Simulation summary

| crystal | system | theory | remark | work function of the uncoated surface [eV] |
|---|---|---|---|---|
| clean Cu(110) | ordered monolayer of the thiol C10H5F17S (R-SH → RS* + ½ H2, R = 1H,1H,2H,2H-perfluorodecyl), 3.19 molecules per nm², 2 per cell | rev-vdW-DF2 | not checked against measurements | 4.73 |